DFT results

Compound; Case; Theory; Remark; Result
TiCl4 on N/Ti-terminated TiN(100); -; rev-vdW-DF2; this method missed its lab check; "Ead (negative = bound) -3.84 eV; formation energy E_f with respect to solid titanium and gaseous HCl and H2 -8.64 eV"
SiMe2(NMe2)2 adsorbed on amorphous Si2N2O with 1.7 NH2, 3.4 OH and 3.4 NH per nm²; coverage 0.85 × 10¹⁴ cm⁻², molecular state; r2SCAN+rVV10; "not checked against measurements; one small patch, and a learned potential made the glass; the surface is metastable, as it has a lower form"; energy of adsorption, negative when adsorption is favorable -0.90 eV
InCl3 on amorphous InGaZnO4 with 6.9 OH/nm²; coverage 0.86 × 10¹⁴ cm⁻², molecular state; ωB97M-V//r2SCAN+rVV10; "not checked against measurements; partly dissociated, with a bond stretched by over 18%; one small patch, and a learned potential made the glass; counts from the monomer, though the vapour can be largely dimers; the surface is metastable, as it has a lower form; a bond of the surface opens"; energy of adsorption, negative when adsorption is favorable -2.87 eV
atomic N adsorbed on fluorinated monoclinic HfO2(-111), with 18.3 F per nm²; adsorbate density 0.76 nm^-2; rev-vdW-DF2//r2SCAN+rVV10; "not checked against measurements; the surface is metastable, as it has a lower form; a bond of the surface opens"; "energy of adsorption, negative when adsorption is favorable -1.11 eV; adsorption energy relative to ½ N2 4.04 eV"
HCN adsorbed on Rh(111); -; RPBE//rev-vdW-DF2; the same calculation in rev-vdW-DF2 missed its lab check; "Ead (negative = bound) -0.79 eV; reaction energy to form it from the gases CH4, NH3 and H2 2.41 eV"
CH4 adsorbed on Si0.5Ge0.5(100), with OH on each dimer's Si and H on its Ge, on alternate sides of the row; coverage 0.82 per nm², intact; HSE06-D3//r2SCAN+rVV10; "not checked against measurements; one random arrangement of the alloy"; energy of adsorption, negative when adsorption is favorable -0.18 eV
Hf(NMe2)4 adsorbed on fluorinated bixbyite In2O3(111), with 3.4 bridging F per nm²; coverage 0.56 per nm², intact; HSE06-D3//r2SCAN+rVV10; "not checked against measurements; a bond of the surface opens"; energy of adsorption, negative when adsorption is favorable -3.08 eV
HNEtMe adsorbed on a free monolayer of MoS2; coverage 0.72 × 10¹⁴ cm⁻², molecular state; RPBE-D3//r2SCAN+rVV10; not checked against measurements; energy of adsorption, negative when adsorption is favorable -0.42 eV